[r2SCAN] trigonal YK2Cs3F9 (space group P-3m1): ⟨q_Bader⟩(Cs) = 0.93 e, ⟨q_Bader⟩(K) = 0.88 e, ⟨q_Bader⟩(Y) = 2.36 e, ⟨q_Bader⟩(F) = -0.77 e
[r2SCAN] orthorhombic IrNiSc (space group Imma): ⟨q_Bader⟩(Sc) = 1.60 e, ⟨q_Bader⟩(Ni) = -0.30 e, ⟨q_Bader⟩(Ir) = -1.30 e
[r²SCAN+rVV10] monoclinic Y4As2PTe (space group P2/m): ⟨q_Bader⟩(Y) = 1.79 e, ⟨q_Bader⟩(As) = -1.89 e, ⟨q_Bader⟩(P) = -1.94 e, ⟨q_Bader⟩(Te) = -1.43 e
[r²SCAN+rVV10] orthorhombic La3BSe6 (space group Cmc2_1): ⟨q_Bader⟩(La) = 1.85 e, ⟨q_Bader⟩(B) = 0.83 e, ⟨q_Bader⟩(Se) = -1.06 e
[r2SCAN] orthorhombic AlZn2AgLa (space group Imm2): ⟨q_Bader⟩(La) = 1.51 e, ⟨q_Bader⟩(Ag) = -1.06 e, ⟨q_Bader⟩(Zn) = -0.58 e, ⟨q_Bader⟩(Al) = 0.71 e
[r²SCAN+U] tetragonal GaGeMoO6 (space group P4_2nm): ⟨q_Bader⟩(Ga) = 2.05 e, ⟨q_Bader⟩(Ge) = 2.57 e, ⟨q_Bader⟩(Mo) = 2.72 e, ⟨q_Bader⟩(O) = -1.22 e
[r2SCAN] ScMgZr2O (space group P4/mmm): ⟨q_Bader⟩(Sc) = 1.03 e, ⟨q_Bader⟩(Mg) = 1.42 e, ⟨q_Bader⟩(Zr) = -0.42 e, ⟨q_Bader⟩(O) = -1.61 e
[r²SCAN+rVV10] AgPuBr4 (space group C2/m): ⟨q_Bader⟩(Ag) = 0.51 e, ⟨q_Bader⟩(Pu) = 1.90 e, ⟨q_Bader⟩(Br) = -0.60 e